{"formula": "monoclinic NaN₃", "xc": "PET-MAD-S 1.6 (machine-learned potential)", "cell volume per atom [Å³/atom]": 14}